Calculated properties

| Compound | Space group | Case | Method | Result |
|---|---|---|---|---|
| AsSe<sub>2</sub> | C2/m, monoclinic | - | r2SCAN+rVV10 | density 5.19 g/cm³; energy above competing phases 37 meV/atom; cohesive energy 2.90 eV/atom |
| Co3FeTb2 | R-3m | - | r2SCAN | energy of the cheapest swap of two unlike atoms 0.11 eV |
| Ca3La2YAg3F18 | P3 | - | PBE0 | volume 13.7 Å³ per atom |
| GdLiTe<sub>2</sub> | R-3m, rhombohedral | - | r2SCAN+rVV10 | largest atomic moment 7.03 μB; magnetisation 0.00 T; lead of parallel spins over the best other order -1 meV per magnetic atom |
| MgZnSi2As4 | I-4 | - | diffusion Monte Carlo on cohesion (with LDA's fixed nodes) | cohesive energy by diffusion Monte Carlo 3.25 eV per atom |
| Rh<sub>17</sub>V<sub>36</sub>MgC<sub>18</sub> | P-6m2, hexagonal | - | r2SCAN | energy of formation -0.53 eV per atom |
| Rh<sub>2</sub>Sc<sub>5</sub> | P6<sub>3</sub>/mmc, hexagonal | - | r2SCAN | largest atomic moment 0.26 μB; magnetisation 0.11 T; size of the spin polarisation at Fermi level 20 % |
| RhNiSb<sub>6</sub> | C2/m, monoclinic | - | r2SCAN+rVV10 | energy of formation -0.27 eV per atom |
| Bi<sub>2</sub>Te<sub>2</sub>S | R-3m, rhombohedral | - | HSE06+D3 | energy of formation -0.32 eV per atom |
| Th3TlC | Pm-3m | - | RPA on RPBE's orbitals, for r2SCAN+rVV10's lowest face | surface energy by the RPA 1.21 J/m² |
| GaNb<sub>2</sub>C MAX phase | - | (10-10) surface plane | BEEF-vdW, on RPBE's structures | adsorption energy of H by BEEF-vdW -0.33 eV |
| Ca3Ga2P4 | C2/c | - | DD-r2SCANH with spin-orbit coupling | theoretical band gap 1.86 eV |
| Bi<sub>4</sub>Sb<sub>2</sub>S<sub>9</sub> | C2/c, monoclinic | - | r2SCAN+rVV10 | density 5.46 g/cm³; energy above competing phases 75 meV/atom; cohesive energy 3.23 eV/atom |
| HfZrIr | Fmmm | - | r2SCAN | net moment 0.00 μB per atom |
| Cr<sub>3</sub>AlMg<sub>2</sub>S<sub>8</sub> | R-3m, rhombohedral | - | HSE06 | theoretical band gap 2.83 eV |
| Ta<sub>3</sub>Ho<sub>2</sub>Ge<sub>4</sub> | P2<sub>1</sub>/c, monoclinic | (100) surface plane | RPA, on RPBE's structures | adsorption energy of CO in the RPA -1.63 eV |